Computed values

Crystal; Space group; Case; Theory; Remark; Result
wurtzite boron nitride; -; uniaxial ε_[112̄0] = +2.4%, ε_⊥ = 0; GFN1-xTB (tight binding); -; "energy relative to the unstrained cell 9.154 meV/atom; uniaxial stress, positive in tension 20.20 GPa"
Ag2ZnPbS4; I-4; -1.5% biaxial strain in the (001) plane, other dimensions held; PET-OMat-S (machine-learned potential); -; "energy relative to the unstrained cell 4.072 meV/atom; mean in-plane stress, positive in tension -1.851 GPa"
monoclinic Rb₃BAs₂; C2/c; +5.4% shear, axes [001] and [010]; DFT-PBEsol; -; "energy relative to the unstrained cell 2.203 meV/atom; shear stress 0.387 GPa"
Hg2SeTe; R3m; +1.5% biaxial strain in the (11-20) plane; DFT-r2SCAN; -; "energy relative to the unstrained cell 3.008 meV/atom; mean in-plane stress, positive in tension 0.998 GPa"
tetragonal Fe₂CrCSn; P4/mmm; +1.5% axial strain in the [001] direction; DFT-HSE06; doubtful; "energy relative to the unstrained cell 1.244 meV/atom; uniaxial stress, positive in tension 1.446 GPa"
hcp Mg; P63/mmc; -1.2% uniaxial strain along [11-20]; CHGNet 0.3.0 (machine-learned potential); -; "energy relative to the unstrained cell 0.309 meV/atom; uniaxial stress, positive in tension -0.335 GPa"
2H-YCuO₂; -; biaxial ε_∥ = -0.5%, (0001) plane; r2SCAN+rVV10; -; "energy relative to the unstrained cell 0.481 meV/atom; mean in-plane stress, positive in tension -1.023 GPa"
tetragonal Mg₂AgAlSe₄; I4̄2m; biaxial ε_∥ = +0.8%, (001) plane; PET-OMAD-S (machine-learned potential); -; "energy relative to the unstrained cell 0.493 meV/atom; mean in-plane stress, positive in tension 0.383 GPa"